Simulation summary

r²SCAN run on Cu2Al (P-62m) finished: atomic volume = 12.5 A^3/atom